Computed values

Within HSE06+D3(BJ), 3R-niobium(IV) selenide is found to have a density of states within about 0.2 eV of the Fermi energy of 0.682 states/eV per atom and an average electron speed at the Fermi level of 3.331 10⁵ m/s.
Within GGA-PBEsol, Ca4CoCuAg2N2 (I4/mmm) is found to have a density of states within about 0.2 eV of the Fermi energy of 0.488 states/eV per atom, an electron spin polarization in an energy window around E_F of -19.05 %, a G_VRH of 39.82 GPa, a polycrystalline Young's modulus (Hill) of 101.1 GPa, a stiffness matrix element C11 of 100.0 GPa and a stiffness matrix element C12 of 52.47 GPa.
Within HSE06, Ru2Ga2Ge (P-3m1) is found to have a density of states within about 0.2 eV of the Fermi energy of 0.392 states/eV per atom.
Within optB86b-vdW, Al2HfZn3 (P4/mmm) is found to have a density of states within about 0.2 eV of the Fermi energy of 0.403 states/eV per atom.
Within r²SCAN, MgSn5 (Cmmm) is found to have a density of states within about 0.2 eV of the Fermi energy of 0.454 states/eV per atom.
NbMnIrNi (Pmmm) was studied in GGA-PBEsol, where its density of states within about 0.2 eV of the Fermi energy equals 0.864 states/eV per atom, its average electron speed at the Fermi level equals 3.350 10⁵ m/s, its electron spin polarization in an energy window around E_F equals 7.11 %, its G_VRH equals 124.8 GPa, its polycrystalline Young's modulus (Hill) equals 316.2 GPa and its maximum local spin moment equals 1.948 μB.
Pd3In (Pm-3m) (-0.8% uniaxial strain along [110]) was studied in HSEsol, where its density of states within about 0.2 eV of the Fermi energy equals 0.506 states/eV per atom, its average electron speed at the Fermi level equals 5.185 10⁵ m/s, its E_strained − E_unstrained equals 0.469 meV per atom and its uniaxial stress σ (positive in tension) equals -0.894 GPa.
HgGaSTe (P-3m1) was studied in rVV10, where its density of states within about 0.2 eV of the Fermi energy equals 0.254 states/eV per atom.